First-principles data

When the (Sc(Mg)–N(O)) defect complex in rock-salt magnesia (0 charge state, point group C4v) is calculated with RPBE at r²SCAN's lattice, the bond length N-Sc (at the defect) is 1.998 Å.